Simulation summary

Calculations on ordered AlAs<sub>0.75</sub>Sb<sub>0.25</sub> [P-4m2, #115] with LDA yield an electron effective mass of 0.17 m0.
Calculations on AgGe<sub>2</sub>P<sub>3</sub> [Cc, #9] with revM11 (remark: doubtful) yield a calculated band gap E<sub>g</sub> of 4.33 eV.
Calculations on GeHfY [P4/nmm, #129] with PBEsol yield a bulk modulus B of 92 GPa.
Calculations on CrCu<sub>2</sub>NZn [P4/mmm, #123] with PBEsol yield a mean atomic volume of 11.2 Å^3/atom.